{"compound": "rhombohedral Ca1 O12 S3 Sn1", "space_group": "No. 161", "method": "HSE", "calculated least direct gap [eV]": 4.69, "calculated band gap with spin-orbit coupling [eV]": 4.69, "calculated least direct gap with spin-orbit coupling [eV]": 4.69}
{"compound": "CoNpF6", "space_group": "C2/m", "method": "HSE", "calculated least direct gap [eV]": 3.73}